Simulation summary

formula	symmetry	case	theory	remark	ΔH<sub>f</sub> [eV/atom]
SnSi<sub>9</sub>	I-4m2	-	vdW-DF-cx	doubtful: it includes the strain energy of another functional's geometry	0.06
SbAlPAs	P3m1	-	PET-OMAD-S (machine-learned potential)	-	0.02
Zn<sub>2</sub>SnGeO<sub>6</sub>	R3	-	MACE-MPA-0 (machine-learned potential)	-	-1.65
BaSrHf2O6	P4/mmm	-	PBEsol	-	-3.46
TiGeO<sub>4</sub>	Cmmm	-	PBE	-	-2.25
Pb<sub>3</sub>Sn<sub>2</sub>ZnSe<sub>6</sub>	P4mm	-	r2SCAN	-	-0.52
Sc<sub>2</sub>Hf<sub>3</sub>C<sub>4</sub>N	R3m	-	PBEsol	-	-1.05
thiospinel FeIn<sub>2</sub>S<sub>4</sub>	-	ferromagnetic configuration	LDA	doubtful: it includes the strain energy of another functional's geometry	-0.60